| Compound | Space group | Functional | Remark | Result | experimental value |
|---|---|---|---|---|---|
| CaMg2AsP | P3m1, #156 | r2SCAN+SOC | - | E_g (r2SCAN+SOC) 1.69 eV | - |
| LaMn2Al2C | P4/mmm | DFT (r2SCAN) | - | principal EFG component V_zz at the C site 3.02 ×10²¹ V/m²; asymmetry parameter of the electric field gradient at C 0.00 | - |
| Cs2TlAsBr6 | Fm-3m | r2SCAN+rVV10 shifted to the HSE06 gap | - | long-wavelength index of refraction 2.45; high-frequency dielectric constant ε_∞ 6.02; refractive index n (λ = 589 nm) 2.90; direct absorption onset at α = 1 μm⁻¹ 1.31 eV; calculated absorption threshold measured from the band-gap energy 0.03 eV; direct absorption onset at α = 10 μm⁻¹ 2.15 eV | - |
| Rb2SnAsH | P21/m, #11 | r2SCAN+rVV10 | - | electron m* (∥ b) 0.11 m0; electron m* at 12° relative to the c axis 0.30 m0; conduction-band effective mass 12° off the bc-plane normal 1.7 m0 | - |
| Ca2NiRh4B4 | Fmmm, #69 | DFT (r2SCAN) | - | volume 13.0 A^3/atom | - |
| Pd3PtGe2 | Ibam, #72 | DFT (r2SCAN) | - | intensity reflection coefficient at 450 nm 48 %; intensity reflection coefficient at 550 nm 52 %; intensity reflection coefficient at 633 nm 62 %; intensity reflection coefficient at 650 nm 62 % | - |
| K2Tl3GaBr6 | C2/m, #12 | r2SCAN+rVV10 | - | convex hull distance ΔE_hull 63 meV/atom; cohesive energy 2.93 eV per atom; mass density 4.96 g/cm³; spin-orbit-corrected formation energy per atom -1.148 eV per atom | - |
| Y8PdS3 | P63mc, #186 | r2SCAN+rVV10 | - | mean net atomic charge of Y from Bader analysis 1.07 e; mean net atomic charge of Pd from Bader analysis -2.88 e; mean net atomic charge of S from Bader analysis -1.83 e | - |
| CaZr4Ru5 | P4/mmm | DFT (r2SCAN) | - | C11 309 GPa; C12 93.1 GPa; C13 74.2 GPa; C33 258 GPa; C44 55.8 GPa; C66 66.4 GPa | - |
| Tl2Ca2PuO6 | C2/m, #12 | DFT (r2SCAN) | - | convex hull distance ΔE_hull 77 meV/atom; cohesive energy 4.98 eV per atom; mass density 7.01 g/cm³; spin-orbit-corrected formation energy per atom -2.391 eV per atom | - |
| Cs3KCr2O8 | P-3m1, #164 | r2SCAN shifted to the HSE06 gap | - | long-wavelength index of refraction 1.82; high-frequency dielectric constant ε_∞ 3.30; refractive index n (λ = 589 nm) 1.87; long-wavelength Δn 0.027; Δn at 589 nm 0.029; Abbe no. 23 | - |
| C12H11ClN4O4 | P-1, #2 | r2SCAN+rVV10 | - | mean atoms-in-molecules (AIM) basin volume for C 9.0 Å³; mean atoms-in-molecules (AIM) basin volume for H 5.1 Å³; mean atoms-in-molecules (AIM) basin volume for O 16.7 Å³; mean atoms-in-molecules (AIM) basin volume for N 13.0 Å³; mean atoms-in-molecules (AIM) basin volume for Cl 27.9 Å³ | - |
| YMg6Ti | P4/mmm, #123 | DFT (r2SCAN) | - | volume 22.9 A^3/atom | - |
| NiZn2 | Pnma | DFT (r2SCAN) | - | orbital-resolved DOS at E_F for Ni 3d (eV⁻¹ per Ni atom) 0.41; orbital-resolved DOS at E_F for Zn 3d (eV⁻¹ per Zn atom) 0.006 | - |
| C6H14ClEuN10O7 | P-1 | r2SCAN+rVV10 | - | valence-band separation E_v1 − E_v2 within the VBM spin channel 0.02 eV | - |
| LiBa3TaO6 | R-3c, #167 | DFT (r2SCAN) | - | B_0 93 GPa | - |
| Pb2PaZrO8 | Cmmm, #65 | DFT (r2SCAN) | - | volume 14.7 A^3/atom | - |
| Ca3BiRu4O14 | R-3m, #166 | DFT (r2SCAN) | - | ab-plane effective electron mass 1.9 m0; electron effective mass m_e* along the c direction 0.95 m0 | - |
| Ta2CuSi | Amm2, #38 | DFT (r2SCAN) | - | ρλ along the worst axis 16.4 ×10⁻¹⁶ Ω m² | - |
| NaY2TaO6 | R3, #146 | DFT (r2SCAN) | - | calculated E_g 5.03 eV | - |
| Tl2BeSnTe4 | I-42m, #121 | r2SCAN+rVV10 | - | mean net atomic charge of Tl from Bader analysis 0.49 e; mean net atomic charge of Be from Bader analysis 1.53 e; mean net atomic charge of Sn from Bader analysis 0.80 e; mean net atomic charge of Te from Bader analysis -0.83 e | - |
| Rb3TlTe4 | Immm | hybrid DFT (HSE06) | - | calculated direct gap E_g^dir 0.79 eV; calculated electronic band gap E_g with SOC included 0.42 eV; calculated minimum direct band gap with spin-orbit coupling 0.58 eV | - |
| Ni2CuIn | Pmmn, #59 | DFT (r2SCAN) | - | mean net atomic charge of Ni from Bader analysis -0.20 e; mean net atomic charge of Cu from Bader analysis -0.07 e; mean net atomic charge of In from Bader analysis 0.47 e | - |
| Ag6ZnIn | P4/mmm, #123 | DFT (r2SCAN) | - | E_f -0.02 eV per atom | - |
| Li2Cu2US4 | C2/m, #12 | DFT (r2SCAN) | - | calculated direct gap E_g^dir 0.60 eV; calculated electronic band gap E_g with SOC included 0.29 eV | - |
| ZrCuAl | P-62m | DFT (r2SCAN) | - | unscreened intraband plasma energy 1.95 eV; energy of the lowest-lying plasmon 15.94 eV; solar-weighted absorptance of an optically thick sample 42 %; VLT (10 nm film) 20 %; spectral extent of optical hyperbolicity 0.00 eV; average imaginary part of the interband relative permittivity (800–2500 nm) 42 | - |
| Mg5Sn3 | Cmmm | DFT (r2SCAN) | - | E_f -0.12 eV per atom | - |
| SrGd2O4 | Pnma, #62 | DFT (r2SCAN) | - | Curie-Weiss temperature θ_CW -20 K | Curie-Weiss temperature = -6 K (orthorhombic) |
| ScZr5 | Amm2 | DFT (r2SCAN) | - | ρλ along the worst axis 23.4 ×10⁻¹⁶ Ω m² | - |
| Sr2NiPd3Ge4 | P-4m2, #115 | DFT (r2SCAN) | - | ħω_p 4.91 eV; root-mean-square Fermi velocity 6.14 ×10⁵ m/s; interconnect figure of merit ρλ 12.8 ×10⁻¹⁶ Ω m²; lowest Drude plasma frequency 2.95 eV; plasma frequency along the direction where it is highest 5.64 eV; resistivity scaling figure of merit ρλ for the best axis 9.55 ×10⁻¹⁶ Ω m² | - |
| Fe6Si2B | P-62m, #189 | DFT (r2SCAN) | metallic, and in good metals electrons carry most of the heat | electronic contribution to the thermal conductivity (WF law, PBEsol, 300 K) 27 W m-1 K-1; bulk/shear modulus ratio 1.99; longitudinal elastic wave velocity (v_l) 7.07 km/s; shear wave velocity 3.88 km/s; average speed of sound 4.33 km/s; Debye characteristic temperature 585 K; minimum phonon thermal conductivity 1.7 W m-1 K-1 | - |
| Cu3(PO4)2·H2O | C2/c, #15 | DFT (r2SCAN) | - | convex hull distance ΔE_hull 1 meV/atom; cohesive energy 4.60 eV per atom; mass density 4.07 g/cm³ | - |